According to GGA-PBEsol, the band of the Si-O stretch of OH bonded to Si (mixed with the motion of the slab's own bonds; bend of OH bonded to Si; the higher in wavenumber of 2 such; 6 modes per cell) at the reacting site after the step Hf-O-H* + ZrCl4 → Hf-O-ZrCl3* + HCl (earlier: HfCl4 binds at O-H and loses Cl as HCl, then H2O replaces the grafted group's Cl with OH, releasing HCl (three times)) on α-cristobalite SiO2(101) surface with 4.9 single silanol groups per nm² (1.6 nm² cell) (remark: not checked against measurements; the product may have lower forms) has an IR intensity per cell from the dynamic dipole normal to the surface of 98 km/mol.